{"compound": "pyrite PtN2", "system": "ion: H, by: interstitial, charge: 0, directions: 1", "method": "r2SCAN (on a learned potential's structures, which DFT didn't relax again where its forces were small, with any size correction from that potential's own relaxations)", "interstitial hydrogen diffusion barrier (neutral supercell, easiest path) [eV]": 1.01}